La4Co2Ni in #122 / r2SCAN meta-GGA / enthalpy of formation: 0.00 eV/atom
TiPd3Zn in #12 / r2SCAN meta-GGA / enthalpy of formation: -0.56 eV/atom
YScGa3 in #63 / r2SCAN meta-GGA / enthalpy of formation: -0.73 eV/atom
AgGa8 in I4/mmm / r2SCAN meta-GGA / enthalpy of formation: 0.13 eV/atom
Y4SiSe2 in #63 / r2SCAN+rVV10 / enthalpy of formation: -1.43 eV/atom
La6P5S in #12 / r2SCAN+rVV10 / enthalpy of formation: -1.97 eV/atom
SmErCr2O8 in F222 / r2SCAN+U / enthalpy of formation: -2.79 eV/atom
Ca3Ce2UAs6 in #12 / r2SCAN+rVV10 / enthalpy of formation: -1.45 eV/atom
Sc4RhIr2 in #166 / r2SCAN meta-GGA / enthalpy of formation: -1.00 eV/atom
NaNp2S3 in #71 / r2SCAN meta-GGA / enthalpy of formation: -1.94 eV/atom
Sc8CN3S3 in #166 / r2SCAN meta-GGA / enthalpy of formation: -1.84 eV/atom
FePdBr5 in #15 / r2SCAN+U+rVV10 / enthalpy of formation: -0.43 eV/atom